DFT results

[a thermal average over PBEsol's bands (fitted to HSE06's, with spin-orbit coupling)] 2H-lead diiodide, carriers: electrons: electron conductivity effective mass (HSE06) = 0.357 m_e
[r2SCAN meta-GGA] hexagonal Li3Cl in P63/m: ρ = 0.83 g cm⁻³, ΔE vs. competing phases = 312 meV/atom, E_coh = 2.23 eV per atom, Fermi-level density of states = 0.36 per eV per atom